Formula & Symmetry & Theory & Volume per atom [Å^3/atom] \\
\hline
GaAlTe2 (gallium aluminum telluride) & P-1 & r²SCAN+rVV10 & 31.0 \\
Sc11Te12Se6 & C2/m & r²SCAN+rVV10 & 28.1 \\